HSE06 predicts that a Ge dangling bond (backed by three Si) with added H near the interface of SiO2 on relaxed Si0.75Ge0.25(001) (at a depth of 0.6 Å in the Si0.75Ge0.25 from interface 2) (remark: one site in one model; a lower structure may be missing; this method missed its lab check) has a detachment energy of hydrogen as a free atom, with the charge state staying at 0 of 3.28 eV, an E_bind(H) (relative to the isolated atom, εF at the VBM of Si0.75Ge0.25, positive if exothermic) of 3.28 eV, a binding energy with respect to free atomic hydrogen for a mid-gap Fermi level in Si0.75Ge0.25 (positive means favourable) of 3.10 eV and an E_bind(H) (isolated-atom reference, exothermic positive, EF = E_CBM of Si0.75Ge0.25) of 2.59 eV. r²SCAN+rVV10 predicts that an O dangling bond (backed by one Hf) with added H near the interface of amorphous HfO2 on monolayer WSe2 (at a depth of 1.3 Å in amorphous HfO2 from interface 1) (remark: one site in one model; a lower structure may be missing; not checked against measurements) has a detachment energy of hydrogen as a free atom, with the charge state staying at 0 of 5.44 eV, a binding energy (positive if bound) relative to a free H atom (Fermi level at the VBM of monolayer WSe2) of 5.05 eV, a binding energy (positive if bound) relative to a free H atom (Fermi level at mid-gap of monolayer WSe2) of 4.35 eV and a binding energy (positive if bound) relative to a free H atom (Fermi level at the CBM of monolayer WSe2) of 3.65 eV. HSE06 predicts that an O vacancy with added H near the interface of amorphous Al2O3 on amorphous InGaZn4O7 (0.2 Å into the amorphous InGaZn4O7 from interface 2) (remark: one site in one model; the passivant doesn't stay bonded at the defect; includes a wider rearrangement of the stack; not checked against measurements) has a detachment energy of hydrogen as a free atom, with the charge state staying at +1 of 3.40 eV and an energy required to remove the H atom to a free atom, with the Fermi level at the CBM of amorphous InGaZn4O7 of 3.03 eV. HSE06 gives a Si vacancy with added H near the interface of SiO2 on the polar faces of 4H-SiC (3.2 Å inside 4H-SiC from interface 1, SiO2/4H-SiC on the (0001) Si face) (remark: one site in one model; the defect moves or rebonds away from this site; the passivant doesn't stay bonded at the defect; not checked against measurements) a binding energy relative to an isolated H atom (positive if bound) with the Fermi level at the 4H-SiC valence band maximum of 2.73 eV. HISS predicts that Sn_In-H complex near the a-Al2O3/a-In3GaZn2O8 interface (at a depth of 6.6 Å in amorphous In3GaZn2O8 from interface 1) (remark: one site in one model; not checked against measurements) has an energy gain on capture of a free H atom (positive if bound), Fermi level at the a-In3GaZn2O8 valence band maximum of 5.70 eV, a dissociation energy for release of a free H atom, EF at midgap of a-In3GaZn2O8 of 4.10 eV and an energy required to remove the H atom to a free atom, with the Fermi level at the CBM of amorphous In3GaZn2O8 of 2.51 eV. r2SCAN gives O vacancy with added H near the amorphous HfO2/amorphous InGaZnO4 interface (at a depth of 1.0 Å in amorphous InGaZnO4 from interface 1) (remark: one site in one model; not checked against measurements) a detachment energy of hydrogen as a free atom, with the charge state staying at 0 of 1.82 eV. HSE06 gives N substituting for O together with added H near the amorphous SiO2/amorphous InGaZnO4 interface (structural model 2) (at a depth of 1.8 Å in amorphous SiO2 from interface 1) (remark: one site in one model; the passivant doesn't stay bonded at the defect; not checked against measurements) a detachment energy of hydrogen as a free atom, with the charge state staying at +2 of 4.25 eV, a detachment energy of hydrogen as a free atom, with the charge state staying at +1 of 4.10 eV and an energy gain on capture of a free H atom (positive if bound), Fermi level at the a-InGaZnO4 valence band maximum of 4.87 eV. r2SCAN predicts that O vacancy with added H near the amorphous HfO2/amorphous InGa3Zn2O8 interface (at a depth of 0.7 Å in amorphous InGa3Zn2O8 from interface 1) (remark: one site in one model; includes a wider rearrangement of the stack; the passivant doesn't stay bonded at the defect; not checked against measurements) has a detachment energy of hydrogen as a free atom, with the charge state staying at +1 of 3.44 eV. HISS predicts that a Ga dangling bond (backed by two As and one O) with added H near the interface of Al2O3 on Ga-terminated GaAs(001) (distance into GaAs from interface 1: 0.7 Å (upper cation-terminated (001) face of GaAs, Al2O3 overlayer)) (remark: one site in one model; a lower structure may be missing; not checked against measurements) has a detachment energy of hydrogen as a free atom, with the charge state staying at 0 of 3.23 eV, an E_bind(H) (relative to the isolated atom, εF at the VBM of GaAs, positive if exothermic) of 1.83 eV, a binding energy with respect to free atomic hydrogen for a mid-gap Fermi level in GaAs (positive means favourable) of 2.64 eV and an E_bind(H) (isolated-atom reference, exothermic positive, EF = E_CBM of GaAs) of 2.87 eV. r2SCAN gives a V_O–H complex near the a-Al2O3/bixbyite In2O3(001) interface (at a depth of 1.2 Å in amorphous Al2O3 from interface 1) (remark: one site in one model; a lower structure may be missing; the passivant doesn't stay bonded at the defect; includes a wider rearrangement of the stack; its depth differs with its charge; not checked against measurements) a binding energy relative to an isolated H atom (positive when bound) with the Fermi level at the valence band maximum of bixbyite In2O3 of 5.00 eV, an E_bind(H) (isolated-atom reference, exothermic positive, EF at midgap of bixbyite In2O3) of 4.16 eV and an energy released on binding a free H atom with the Fermi level at the bottom of the conduction band of bixbyite In2O3 of 3.33 eV. HISS gives a Si dangling bond (backed by two N and one O) with added H near the interface of SiO2 on Si3N4 (0.7 Å into the amorphous Si3N4 from interface 2) (remark: one site in one model; its depth differs with its charge; a lower structure may be missing; not checked against measurements) an energy gain on capture of a free H atom (positive if bound), Fermi level at the a-Si3N4 valence band maximum of 1.71 eV. HISS gives W on Ga's site with added H near the interface of amorphous Al2O3 on amorphous InGa3Zn2O8 (0.6 Å into the amorphous InGa3Zn2O8 from interface 1) (remark: one site in one model; includes a wider rearrangement of the stack; the passivant doesn't stay bonded at the defect; not checked against measurements) a detachment energy of hydrogen as a free atom, with the charge state staying at +3 of 2.13 eV. HSE06 predicts that an N dangling bond (backed by three Ga) with added H near the interface of Al2SiO5 on GaN(0001) (1.2 Å into the GaN from interface 2, the N face, (000-1), of GaN against Al2SiO5) (remark: one site in one model; a lower structure may be missing; not checked against measurements) has a detachment energy of hydrogen as a free atom, with the charge state staying at +1 of 4.85 eV, a detachment energy of hydrogen as a free atom, with the charge state staying at 0 of 4.86 eV, an E_bind(H) (relative to the isolated atom, εF at the VBM of GaN, positive if exothermic) of 5.04 eV, a binding energy with respect to free atomic hydrogen for a mid-gap Fermi level in GaN (positive means favourable) of 4.86 eV and an E_bind(H) (isolated-atom reference, exothermic positive, EF = E_CBM of GaN) of 3.30 eV. r2SCAN gives a Si dangling bond (backed by two O and one Si) with added H near the interface of SiO2 on Si(001) (model 2) (0.9 Å into the amorphous SiO2 from interface 1) (remark: one site in one model; the defect moves or rebonds away from this site; a lower structure may be missing; the same calculation in HSE06 missed its lab check) a binding energy relative to an isolated H atom with the Fermi level at the Si valence band maximum (positive = bound) of 2.23 eV, a binding energy Eb with respect to a free H atom (EF at Si mid-gap, Eb > 0 if bound) of 2.60 eV and a binding energy relative to an isolated H atom with the Fermi level at the Si conduction band minimum (positive = bound) of 2.98 eV. HSE06 predicts that a threefold-coordinated Si site (two Si neighbors, one O neighbor) with H added to its dangling bond near the HfO2/Si(001) boundary (0.5 Å into the silicon from its upper (001) interface with HfO2 (interface 1)) (remark: one site in one model; a lower structure may be missing; this method missed its lab check) has a detachment energy of hydrogen as a free atom, with the charge state staying at 0 of 3.60 eV, a binding energy relative to an isolated H atom with the Fermi level at the Si valence band maximum (positive = bound) of 3.30 eV, a binding energy Eb with respect to a free H atom (EF at Si mid-gap, Eb > 0 if bound) of 3.60 eV and a binding energy relative to an isolated H atom with the Fermi level at the Si conduction band minimum (positive = bound) of 3.50 eV. r2SCAN predicts that As on Ga's site with added H near the interface of Al2O3 on As-terminated In0.5Ga0.5As(001) (8.3 Å into the In0.5Ga0.5As from interface 1, the upper As-terminated (001) face of In0.5Ga0.5As against Al2O3) (remark: one site in one model; not checked against measurements) has a detachment energy of hydrogen as a free atom, with the charge state staying at 0 of 1.83 eV. HISS predicts that a Ge dangling bond (backed by two Si and one Ge) with added H near the interface of SiO2 on relaxed Si0.5Ge0.5(001) (at a depth of 0.5 Å in the Si0.5Ge0.5 from interface 2) (remark: one site in one model; a lower structure may be missing; the same calculation in HSE06 missed its lab check) has a detachment energy of hydrogen as a free atom, with the charge state staying at 0 of 3.36 eV, an E_bind(H) (relative to the isolated atom, εF at the VBM of Si0.5Ge0.5, positive if exothermic) of 3.36 eV, a binding energy with respect to free atomic hydrogen for a mid-gap Fermi level in Si0.5Ge0.5 (positive means favourable) of 3.21 eV and an E_bind(H) (isolated-atom reference, exothermic positive, EF = E_CBM of Si0.5Ge0.5) of 2.62 eV. HSE06+D3(BJ) gives Cl on S's site with added H near the interface of amorphous HfO2 on monolayer MoS2 (1L-MoS2 side of interface 1, defect-interface separation 1.3 Å) (remark: one site in one model; not checked against measurements) a detachment energy of hydrogen as a free atom, with the charge state staying at +1 of 3.24 eV, a binding energy (positive if bound) relative to a free H atom (Fermi level at the VBM of monolayer MoS2) of 4.80 eV and a binding energy (positive if bound) relative to a free H atom (Fermi level at mid-gap of monolayer MoS2) of 3.74 eV. HISS gives O vacancy with added H near the amorphous HfO2/amorphous In2O3 interface (at a depth of 5.4 Å in amorphous HfO2 from interface 1) (remark: one site in one model; a nearby site is lower; a lower state of another sort isn't counted; a lower structure may be missing; the passivant doesn't stay bonded at the defect; includes a wider rearrangement of the stack; not checked against measurements) an energy gain on capture of a free H atom (positive if bound), Fermi level at the a-In2O3 valence band maximum of 7.76 eV, a dissociation energy for release of a free H atom, EF at midgap of a-In2O3 of 6.28 eV and an energy required to remove the H atom to a free atom, with the Fermi level at the CBM of amorphous In2O3 of 4.80 eV. HISS gives a near-interface N dangling-bond defect (N bonded to two Si) with additional H in Si3N4/Si(001) (z = 0.1 Å into Si, with z = 0 at interface 2) (remark: one site in one model; a lower structure may be missing; the same calculation in HSE06 missed its lab check) a detachment energy of hydrogen as a free atom, with the charge state staying at 0 of 4.46 eV, a binding energy relative to an isolated H atom with the Fermi level at the Si valence band maximum (positive = bound) of 4.46 eV, a binding energy Eb with respect to a free H atom (EF at Si mid-gap, Eb > 0 if bound) of 3.94 eV and a binding energy relative to an isolated H atom with the Fermi level at the Si conduction band minimum (positive = bound) of 3.24 eV. HISS gives an N vacancy with added H near the interface of pseudomorphic Al0.25Ga0.75N on GaN(0001) (distance from interface 1 1.6 Å, within GaN, (0001) Ga-face in contact with Al0.25Ga0.75N) (remark: one site in one model; not checked against measurements) a detachment energy of hydrogen as a free atom, with the charge state staying at 0 of 2.38 eV and an E_bind(H) (isolated-atom reference, exothermic positive, EF = E_CBM of GaN) of 1.98 eV. HSE06 predicts that an O vacancy with added H near the interface of amorphous HfO2 on amorphous In3GaZn2O8 (0.5 Å into the amorphous In3GaZn2O8 from interface 2) (remark: one site in one model; the defect moves or rebonds away from this site; a lower structure may be missing; the passivant doesn't stay bonded at the defect; includes a wider rearrangement of the stack; not checked against measurements) has an energy gain on capture of a free H atom (positive if bound), Fermi level at the a-In3GaZn2O8 valence band maximum of 4.83 eV, a dissociation energy for release of a free H atom, EF at midgap of a-In3GaZn2O8 of 3.70 eV and an energy required to remove the H atom to a free atom, with the Fermi level at the CBM of amorphous In3GaZn2O8 of 2.57 eV. HISS gives Ge_Ga-H complex near the a-Al2O3/a-InGaZnO4 interface (at a depth of 2.2 Å in amorphous InGaZnO4 from interface 1) (remark: one site in one model; not checked against measurements) an energy gain on capture of a free H atom (positive if bound), Fermi level at the a-InGaZnO4 valence band maximum of 6.38 eV, a dissociation energy for release of a free H atom, EF at midgap of a-InGaZnO4 of 4.60 eV and an energy required to remove the H atom to a free atom, with the Fermi level at the CBM of amorphous InGaZnO4 of 2.83 eV. HSE06 gives an O vacancy with added H near the interface of orthorhombic Hf0.5Zr0.5O2(100) on amorphous SiO2 (located 0.3 Å inside the orthorhombic Hf0.5Zr0.5O2 layer from interface 1) (remark: one site in one model; the passivant doesn't stay bonded at the defect; includes a wider rearrangement of the stack; its depth differs with its charge; not checked against measurements) a binding energy (positive if bound) relative to a free H atom (Fermi level at the VBM of orthorhombic Hf0.5Zr0.5O2) of 6.01 eV and a binding energy (positive if bound) relative to a free H atom (Fermi level at mid-gap of orthorhombic Hf0.5Zr0.5O2) of 3.23 eV.